compound	space group	system	experimental value	theory	static relative permittivity
15R-SiC	R3m	+0.5% biaxial strain in the (0001) plane	unstrained SiC (15R, R3m): static permittivity = 9.7 (in the basal plane)	GGA-PBEsol	10.7